Crystal	Space group	System	Method	Remark	Result
added Mo atom in a-Zr<sub>2</sub>Al<sub>2</sub>O<sub>7</sub>	-	q = +6, E<sub>F</sub> = E<sub>g</sub>/2 above the VBM, average of the lowest-energy sites of all cells	DFT-r2SCAN	not checked against measurements; a learned potential made the glass	insertion energy relative to bulk Mo 3.41 eV; dissolution energy with respect to a free Mo atom -2.21 eV
freestanding (112)-oriented tetragonal Hf<sub>0.5</sub>Zr<sub>0.5</sub>O<sub>2</sub> (P42/nmc) thin film with a thickness of 8 cation layers	-	indexed with a = 3.6 Å, b = 3.6 Å, c = 5.2 Å, alternating Hf/Zr layers, coverage of 1 NH<sub>3</sub> per 37 Å² surface cell on each side	r²SCAN+rVV10	the same calculation in HSE06 missed its lab check; it may have no barrier to the lower form; sensitive to the arrangement of H; only metastable; the k-mesh can miss a band edge	ionization energy (IE) from the bulk VBM to the higher of the two faces' vacuum levels 7.38 eV; ionization energy (IE) from the bulk VBM to the lower of the two faces' vacuum levels 7.25 eV
reaction Co(tmeda)Cl2* → Co(CH3N(CH3)CH2CHN(CH3)CH3)Cl2* + H* on Si-terminated CoSi2(111) precovered with 5.4 CH3 per nm²	-	1.49 nm² cell, tmeda: tetramethylethylenediamine	r²SCAN+rVV10//rev-vdW-DF2	the same calculation in rev-vdW-DF2 missed its lab check on clean surfaces' barriers; the surface itself rearranges; the clean surface was searched harder than the layer; only an estimate, as no saddle converged; the clean surface's value is doubtful	change in apparent activation energy relative to the clean surface, both measured from the gas phase 0.60 eV
Bi-doped In<sub>2</sub>O<sub>3</sub> (Ia-3, 4.8×10²⁰ cm⁻³, 1.56% of In sites substituted)	-	ordered array of neutral impurities, 6 nearest-neighbor O, pure host's r2SCAN lattice, local symmetry -3, spin-orbit coupling neglected	LAK on r²SCAN geometries	not checked against measurements; another form is close in energy, and other methods may prefer it	VBM energy of the doped crystal relative to the pristine VBM, after alignment at the host cores -0.013 eV; retained spectral weight at the valence band maximum (VBM) 99 %; VBM weight on Bi 0.1 %
uncovered (110) surface of GeO<sub>2</sub> with the rutile structure	-	ordered monolayer of the amine C6H7N (R-NH2 → RNH2*, R = phenyl)	r²SCAN+rVV10 on rev-vdW-DF2 geometries	this kind of calculation missed its lab check; sensitive to the slab's thickness; at one density or more, not every molecule is bonded to the surface	most favourable monolayer density in terms of energy per molecule (of 2.8, 3.74 and 4.2) 2.80 molecules/nm²
amorphous HfO<sub>2</sub> surface with OH at an areal density of 6.7 nm⁻²	-	Cl atom (bonded to Al, and to Hf of the surface) of intact adsorbed AlMeCl2, coverage 0.84 × 10¹⁴ cm⁻²	r²SCAN+rVV10	one small patch, and a learned potential made the glass; partly dissociated, with a bond stretched by over 18%	bonded Cl–Al distance 2.59 angstrom; adsorbate–surface Cl–Hf bond length 2.68 angstrom; z coordinate relative to the highest non-hydrogen atom of the slab without adsorbate -0.7 angstrom
a C vacancy with added 4 H near the interface of SiO2 on the polar faces of 4H-SiC	-	3.8 Å into the 4H-SiC from interface 1, the Si face, (0001), of 4H-SiC against SiO2	DFT-HSE06	one site in one model; a metastable level; this method missed its lab check	position of the +2/+1 charge transition level relative to the valence-band maximum of 4H-SiC 1.49 eV
pre-reaction complex of the gas-phase silylation YCl<sub>3</sub> + SiH<sub>2</sub>Cl<sub>2</sub> → Y(SiHCl<sub>2</sub>)Cl<sub>2</sub> + HCl	-	multiplicity = 1	PBE0-D3(BJ)//ωB97X-D3(BJ)	not checked against measurements	H(298 K) − ΣH(free reactants, 298 K) -60.8 kJ/mol
isolated Al atom adsorbed at the B-type ledge of Zn(0001) (triangular microfacet geometry)	-	-	r²SCAN+rVV10	the adatom is metastable, as it's lower once it enters or rearranges the surface	first-neighbour Zn distance at the step foot 2.58 angstrom; net Bader charge at the bottom of the step 0.63 e; Hirshfeld local magnetic moment magnitude at the bottom of the step 0.00 μ_B
gaseous CoCl(CO)3	-	name: tricarbonylchlorocobalt	binary-encounter-Bethe (BEB) theory on G0W0 levels//ωB97X-D3(BJ)	not checked against measurements; a ground state's spin is unsure	total ionization cross section at an incident electron energy of 10 eV 0.108 Å²; total ionization cross section at an incident electron energy of 12 eV 0.755 Å²; total ionization cross section at an incident electron energy of 15 eV 1.89 Å²; total ionization cross section at an incident electron energy of 20 eV 4.18 Å²; total ionization cross section at an incident electron energy of 30 eV 8.74 Å²; total ionization cross section at an incident electron energy of 50 eV 13.3 Å²
silicon (100) surface in the 2×1 reconstruction with one fluorine atom bonded to each dimer atom	-	Hf atom (in C9H17HfN2; bonded to 2 N and 5 C, and to F of the surface) of reacted HfCp(NMe2)3 (split into C9H17FHfN2 (with F from the slab, with no bond to the surface) and C2H6N (on Si)), coverage 0.85 × 10¹⁴ cm⁻²	PBEsol ΔSCF on r²SCAN+rVV10 geometries	not checked against measurements; other products may be lower; less sure for a transition metal in a compound	Hf 4f7/2 CLS (reference: Hf coordinated to 3 N and 5 C in a free CpHf(NMe2)3 molecule) 1.01 eV
MgO	Fm-3m	Zr on Mg's site, charge 0, spin 1, about D4h symmetry, nucleus: O with 6 Mg at 2.10 to 2.11 Å, 3.64 Å from the atom with the most spin, mean of 8 alike	r²SCAN on HSE06 geometries	-	¹⁷O quadrupolar coupling constant C<sub>Q</sub> 0.04 MHz; spin density integrated over the atom's Voronoi cell 0.003 electrons
an O vacancy in amorphous In-Ga-Zn oxide (In:Ga:Zn = 1:3:6)	-	mean over sites	HSE06 (relaxed in HSE06) + transition-state theory with r²SCAN prefactors	a learned potential made the glass; not checked against measurements	base-10 logarithm of the transition-state-theory rate (per second) for the lowest-barrier vacancy hop, q = +2, 100 °C 2.8
the reaction Ir(CH2CHCH2)(CO)3* → Ir(CH2CCH2)(CO)3* + H* on Ir(211) precovered with 7.7 O per nm²	-	1.82 nm² cell	optB88-vdW//rev-vdW-DF2	the same calculation in rev-vdW-DF2 missed its lab check on clean surfaces' barriers; an adsorbed state may be short-lived; it may split as it lands; the barrier may be too high, as the path starts above the reactants' lowest state	barrier height from the adsorbed reactant to the transition state 0.92 eV
silanol-terminated alpha-cristobalite SiO<sub>2</sub> (101) surface, 4.9 OH nm⁻², all single silanols	-	etch step (*NH)2(*O)SiF + HF(g) + NH3(g) → (*NH)(*O)SiF2···*NH2 + NH3(g) (HF adding across the Si-N back bond, with NH3 as the proton's relay; NH in place of two of the site's O neighbours), 1.63 nm² slab cell	RPBE//r²SCAN+rVV10	not checked against measurements	ΔE<sub>rxn</sub> (separated reactants → separated products) 0.02 eV; reaction energy from the separated reactants to the adsorbed products, before desorption -0.28 eV; E<sub>des</sub> of the gaseous product 0.30 eV
amorphous In-Ga oxide (In:Ga = 2:1)	-	In atom (neighbours O at 2.01, 2.09, 2.10, 2.17 and 2.63 Å; nearest metal Ga at 3.07 Å), defect-free, quenched sample 8	DFT-r2SCAN	not checked against measurements; a learned potential made the glass	In 1s binding energy shift without final-state effects, relative to the In average in the defect-free film 0.58 eV
Si–N bond scission by N(CH<sub>3</sub>)<sub>4</sub>⁺/OH⁻ in water for the Si(NHSiH<sub>3</sub>)(NH<sub>2</sub>)<sub>2</sub>-NHSiH<sub>3</sub> cluster model of silicon nitride	-	associative route in 1 M pre-associated etchant with 3 extra explicit solvent waters	PBE0-D3(BJ)/SMD//B3LYP-D4	this method missed its lab check	product-complex free energy at 25 °C, referenced to the free reactants -28.2 kJ/mol
HCOOH* → HCO* + OH* on CH<sub>2</sub>CHCHCH<sub>2</sub>/Ru(0001) (CH<sub>2</sub>CHCHCH<sub>2</sub> precoverage = 2.0 nm⁻²)	-	slab cell with a surface area of 1.02 nm²	RPBE//rev-vdW-DF2	an adsorbed state may be short-lived	E<sub>a</sub> of the reverse step, with the products adsorbed apart as the reference 0.66 eV
AlN(10-10) surface with one NH<sub>2</sub> on every surface Al atom and one H on every surface N atom	-	etch step *Al + *NH2 + HCl(g) + H2O(g) → *Al-Cl + H2O(g) + NH3(g) (HCl turning NH2 into NH3, with H2O as the proton's relay), A<sub>cell</sub> = 0.93 nm²	r²SCAN+rVV10	-	energy of the highest occupied state of the initial slab, referenced to vacuum -5.28 eV; slab LUMO energy vs. vacuum before the reaction step -1.14 eV; position of the slab's highest occupied electronic level after the step and loss of any gaseous product (vacuum level set to zero) -5.67 eV; lowest unoccupied energy level of the slab relative to vacuum after the reaction step and removal of any gaseous product -1.60 eV
gaseous PMe2(NEtMe)	-	name: (ethylmethylamino)dimethylphosphine	PBE0-D3(BJ)//ωB97X-D3(BJ)	not checked against measurements	vertical ionization energy 7.94 eV; adiabatic ionization potential 6.90 eV
single Fe atom inserted into an amorphous SiN:H network with 20 at.% H	-	for q = -1, averaged over cells with only the lowest-energy site of each counted	DFT-r2SCAN	the glass is a bond-switching model	Bader charge on the Fe atom 0.52 e; N↑ − N↓ 2 μ_B
short-circuited Ru(0001)/wurtzite Al<sub>0.67</sub>Sc<sub>0.33</sub>N(0001)/Ru(0001) capacitor	-	8 cation planes thick, ordered alloy with zigzag chains of the rarer cation, hcp Ru strained to fit the film, abrupt single-domain model, with 1/3 N removed for each outermost cation at its top interface	LDA on r²SCAN+rVV10 geometries	not checked against measurements; such voltages were far off in lab checks, mostly with the wrong sign	V<sub>built</sub>-in (top-electrode minus bottom-electrode electron barrier, zero electric displacement) -0.45 V
amorphous In-Ga-Zn oxide (In:Ga:Zn = 3:1:2)	-	In atom (neighbours O at 2.13, 2.14 and 2.32 Å; H at 2.38 Å; nearest metal Zn at 2.97 Å; 2.38 Å from the defect) with the most spin in its sphere at an O vacancy holding one H (charge 0; as H on metal; the missing O was bonded to 2 In and 1 Ga; nearest metals Ga at 1.8 Å, In at 2.4 Å, In at 2.5 Å, Ga at 3.1 Å and Zn at 3.2 Å)	DFT-r2SCAN	a learned potential made the glass; it may ionize in a larger cell; this form is never the stable one in HSE06	s-orbital spin population in the atom's PAW sphere 0.212 electrons; spin-up minus spin-down p occupancy of the atom's PAW sphere 0.069 electrons; spin-up minus spin-down d occupation in the atom's PAW sphere -0.001 electrons
alpha-Al2O3	R-3c	C on Al's site next to F on O's site, charge +3, spin 1/2, about C1 symmetry, nucleus: Al with 6 O at 1.83 to 2.00 Å, 1.88 Å from the atom with the most spin	PBEsol on HSE06 geometries	the sign means little, as η is near 1	e²qQ/h of ²⁷Al 2.70 MHz
4H-SiC	P6<sub>3</sub>mc	H in an interstitial position next to O substituting for C, k-type C site, M = 0 μB (q = +1), M = 1 μB (q = 0), metastable structure at q = +1	DD-r²SCAN	such values missed their lab check	E<sub>em</sub>^vert (e⁻ capture, initial q = +1) 0.06 eV; vertical defect-to-conduction-band transition energy, initial charge 0 1.00 eV; vertical emission energy for radiative capture of a hole by the defect in charge state 0 2.51 eV; vertical valence-band-to-defect transition energy, initial charge +1 3.44 eV
the reaction Rh(cod)(Cp)* → Rh(cod)* + (Cp)* on Rh(111) precovered with 7.6 O per nm²	-	1.57 nm² cell, cod: 1,5-cyclooctadiene	optB88-vdW//rev-vdW-DF2	the same calculation in rev-vdW-DF2 missed its lab check on clean surfaces' barriers; the layer rearranges into a higher form than its reference, and a lower one may exist; the layer has a lower arrangement that the search missed; the search may have missed a lower arrangement of the layer; the path may rise further; only an estimate, as no saddle converged	barrier height from the adsorbed reactant to the transition state 0.83 eV
a parallel bilayer of GaS in AbbA BccB stacking	-	at -4% biaxial strain, sites lettered from the bottom, anions in capitals	r²SCAN+rVV10	not checked against measurements	VBM relative to the vacuum level above (at 0.25 of the way from Γ to K) -6.493 eV; layer 1 character of the valence-band maximum (bottom layer = 1) 49 %; layer 2 character of the valence-band maximum (bottom layer = 1) 51 %; CBM energy at the K point referenced to the top-surface vacuum level -3.823 eV; projected weight of the lowest-energy conduction band state on layer 1 from the bottom 98 %; projected weight of the lowest-energy conduction band state on layer 2 from the bottom 2 %
w-Al<sub>0.67</sub>Sc<sub>0.33</sub>N:(Ti,C) with Ti substituting 8.33% of cations and C substituting 8.33% of anions	-	fully relaxed, one Al<sub>28</sub>Sc<sub>16</sub>Ti<sub>4</sub>C<sub>4</sub>N<sub>44</sub> SQS, lowest unconstrained polarization switching pathway found for 48 f.u.	DFT-PBEsol	not checked against measurements	ferroelectric switching barrier 26.1 meV per formula unit
electron attachment to an isolated BCl<sub>2</sub>(NC<sub>4</sub>H<sub>8</sub>) molecule with dissociation into neutral BCl<sub>2</sub> and the NC<sub>4</sub>H<sub>8</sub>⁻ anion	-	ligand: pyrrolidino	r²SCAN-D4//ωB97X-D3(BJ)	not checked against measurements	minimum energy thermochemically required for the reaction at 0 K 4.54 eV
amorphous In-Ga-Zn oxide (In:Ga:Zn = 1:2:1)	-	Zn atom (bonded to 4 O; 3.95 Å from the defect) at interstitial H (charge +1; as a hydroxyl; nearest metals Zn at 2.3 Å, In at 2.4 Å, Ga at 2.6 Å, In at 2.6 Å and Ga at 2.8 Å)	DFT-r2SCAN	not checked against measurements; a learned potential made the glass; without the cell's charged background, about 0.2 eV higher per unit of positive charge; with the core hole its sign may differ	Zn 1s binding energy shift without final-state effects, relative to the Zn average in the defect-free film 0.35 eV; initial-state Zn 1s core-level binding energy shift relative to the same atom in the defect-free structure 0.13 eV
hydroxylated wz-ZnO(0001) (5.6 μ-OH nm⁻²)	-	N atom (in C2H7InNO; bonded to 2 C and In, and to Zn of the surface) of the adsorbed product of the step O-In(NMe2)2* + H2O → O-In(NMe2)(OH)* + HNMe2 (earlier: In(NMe2)3 monomer binds at O-H and loses NMe2 as HNMe2), coverage 0.92 × 10¹⁴ cm⁻²	PBEsol ΔSCF on r²SCAN+rVV10 geometries	its lab check passed, but had no case like this; the slab has an unscreened polarization field; the slab's own field lowers the top's lines by roughly 0.2 eV against the substrate's; the product may have lower forms	N 1s core ionization energy (relative to the vacuum level of the surface with no adsorbate, calibrated using one experimental peak) 401.79 eV
F-decorated V_S near the interface of h-BN on 1L MoS<sub>2</sub>	-	interface 1, 1.5 Å deep in the monolayer MoS<sub>2</sub>	HISS	one site in one model; includes a wider rearrangement of the stack; the same calculation in HSE06 missed its lab check	+1/0 transition energy above the valence-band top of single-layer MoS<sub>2</sub> 1.11 eV